Crystal  Case  Functional  Remark  Absolute IR intensity A per cell (E-field perpendicular to the surface) [km/mol]
amorphous SiO₂ surface carrying 4.1 × 10¹⁴ OH/cm²  band of the Si-O stretch of OH bonded to Si (mixed with the bend of OH bonded to Si; the highest in wavenumber of 3 such; one mode per cell) at the reacting site after the step O-SiHCl2* + H2O → O-SiHCl(OH)* + HCl (earlier: SiHCl3 binds at O-H and loses Cl as HCl), 1.5 nm² cell  r2SCAN+rVV10  not checked against measurements; one small patch, and a learned potential made the glass; the product may have lower forms  22
clean, 2×1-reconstructed (001) face of silicon  band of the antisymmetric deformation of GeH3 bonded to Ge (2 modes per cell) at the reacting site after the step GeH4(g) → GeH3* + H* (at neighbouring atoms of two dimers in one row (bare Ge and bare Ge)), 2.4 nm² cell  r2SCAN+rVV10  not checked against measurements; the product may have lower forms  0.7
amorphous Si₃N₄ with surface NH₂ (4.3 nm⁻²) and NH (4.3 nm⁻²)  band of the Si-N stretch of NH2 bonded to Si (2 modes per cell) at the reacting site after the step N-H* + Hf(NMe2)4 → N-Hf(NMe2)3* + HNMe2, 1.2 nm² cell  PBEsol  not checked against measurements; one small patch, and a learned potential made the glass; the product may have lower forms  25
bare Ru(0001)  band of the symmetric Ru-C stretch of CH3 bonded to three Ru (one mode per cell) at the reacting site before the step Me* → CH2* + H* (earlier: Me is adsorbed alone), 1.0 nm² cell  rev-vdW-DF2  not checked against measurements  0.2
Ir(111), with a quarter layer of O in fcc hollows (2×2)  band of the symmetric C-H stretch of CH3 bonded to C (one mode per cell) at the reacting site after the step Ru(EtCp)2 → C14H17Ru* + H* (Ru(EtCp)2 dissociates at a C-H bond of an ethyl's CH3), 1.0 nm² cell  r2SCAN+rVV10  not checked against measurements; the product may have lower forms  1.4
amorphous InGaZnO₄ surface carrying 6.9 × 10¹⁴ OH/cm²  band of the bend of OH bonded to two Zn (the lower in wavenumber of 2 such; one mode per cell) at the reacting site after the step O-AlCl2* + H2O → O-AlCl(OH)* + HCl (earlier: AlCl3 monomer binds at O-H and loses Cl as HCl), 1.2 nm² cell  rev-vdW-DF2  not checked against measurements; one small patch, and a learned potential made the glass; the product may have lower forms  2.8